DFT results

Task: estimate the r2SCAN result for NbW2MoSi8 (P2/m).
Answer: average of the 10 shortest interatomic distances from the Nb site 2.637 Å

Q: What does r2SCAN give for WTiNbSi6 (P2)?
A: The average of the 10 shortest interatomic distances from the Nb site is 2.672 Å.

Task: estimate the PBE result for W3NbSi8 (C2/m).
Answer: average of the 10 shortest interatomic distances from the Nb site 2.664 Å

Q: What does PBE give for NbTi3Si8 (Cm)?
A: The average of the 10 shortest interatomic distances from the Nb site is 2.700 Å.

Task: estimate the PBE result for MoVNbSi6 (P2).
Answer: average of the 10 shortest interatomic distances from the Nb site 2.662 Å